| Crystal | Space group | Functional | Result |
|---|---|---|---|
| ordered Cs0.5Na0.5BaCl3 | R3 | r2SCAN+rVV10 | 5p-projected electron count per Cs site in the occupied bands 6.0; band center ε_5p − E_VBM of occupied Cs states -5.77 eV; 5p-projected electron count per Ba site in the occupied bands 6.0; band center ε_5p − E_VBM of occupied Ba states -10.14 eV; 3p-projected electron count per Cl site in the occupied bands 5.8; band center ε_3p − E_VBM of occupied Cl states -0.61 eV |
| Ba3Pu2O7 | I4/mmm | HSE06 | calculated minimum direct band gap 3.64 eV |